Calculated properties

Task: estimate the r2SCAN ΔSCF on r2SCAN+rVV10 geometries result for a surface Zn atom (bonded to 3 O, and to O of the adsorbate; 1.2 Å below the adsorbate-free surface's top heavy atom) beside the adsorbed product of the step O-H* + AlMe2(OiPr) → O-AlMe(OiPr)* + CH4 on hydroxylated wurtzite ZnO(0001) (5.6 bridging OH/nm²) (0.92 nm⁻² coverage) (remark: its lab check passed, but had no case like this; the slab has an unscreened polarization field; the slab's own field lowers the top's lines by roughly 0.2 eV against the substrate's; its calibration, in a metal, may not carry over; the product may have lower forms).
Answer: core-level Zn 2p3/2 binding energy (from the vacuum level of the adsorbate-free surface, calibrated to one measured line) 1024.52 eV